Computed values

## hexagonal Nb$_{3}$S$_{4}$ (No. 176), rhodium incorporated on the niobium sublattice (Rh$_{\mathrm{Nb}}$), 1-in-12 replacement
WC results
remark: doubtful: it includes the strain energy of another functional's geometry
substitution energy: 2.39 eV

## rhombohedral Mg$_{2}$LaCo$_{9}$ (No. 166)
r2SCAN meta-GGA results
density of states within about 0.4 eV of the Fermi level: 0.937 states/eV per atom
spin polarisation near the Fermi level: -69.10 %
largest spin moment on one atom: 1.718 μB

## TaRuRhGe (I-4m2), (100) surface, 6.0 Å film
DFT (PBEsol) results
surface energy: 2.58 J/m²

## rhombohedral Ga$_{2}$Al$_{3}$ (No. 166)
HSE06 hybrid DFT results
density of states within about 0.4 eV of the Fermi level: 0.322 states/eV per atom

## Ti5WGe2Si2 (Cmmm)
HSE06 hybrid DFT results
remark: doubtful: it includes the strain energy of another functional's geometry
energy of formation: -0.39 eV per atom

## (1 1 0) cubic IrRhZnSi surface (No. 216), 4.2 Å thin film
DFT-LDA results
remark: doubtful
density of states within about 0.2 eV of the Fermi level: 0.585 states/eV per atom

## (0 0 1) orthorhombic VW$_{5}$Mo$_{6}$ surface (No. 71), 6.6 Å thin film
HISS results
theoretical band gap: 0.00 eV

## trigonal Mg$_{2}$Ag$_{3}$In (No. 164)
DFT (PBEsol) results
energy of formation: -0.21 eV per atom

## MnS$_{2}$ (manganese disulfide), ultrathin sheet
HISS results
ionization potential: 6.26 eV

## rock-salt hafnium carbide (No. 225)
optB88-vdW results
density of states within about 0.4 eV of the Fermi level: 0.132 states/eV per atom

## orthorhombic SrLaAgS$_{2}$Te (No. 63), neutral sulfur-on-silver antisite defect (S$_{\mathrm{Ag}}$), pure-element reservoirs, 36-atom supercell
SevenNet-0 (machine-learned potential) results
defect formation energy: 0.95 eV

## orthorhombic In$_{6}$P$_{2}$AsSb$_{3}$ (No. 25), cadmium incorporated on the indium sublattice (Cd$_{\mathrm{In}}$) (site 6 of 6), 1-in-12 replacement
SCAN+rVV10 results
remark: doubtful: it includes the strain energy of another functional's geometry
substitution energy: 0.56 eV